Calculated properties

Q: What does HSE06 on r2SCAN geometries give for a Ga atom (bonded to 5 O; 3.31 Å from the defect) at an O vacancy holding one H (charge +1; as H on metal; the missing O was bonded to 3 Ga; nearest metals Ga at 1.7 Å, Ga at 2.3 Å, Ga at 2.5 Å, Ga at 2.9 Å and Ga at 3.3 Å) in amorphous gallium-zinc oxide (5:1 Ga:Zn) (remark: such values missed their lab check; a learned potential made the glass)?
A: The quadrupole coupling C_Q of ⁷¹Ga is 15.1 MHz.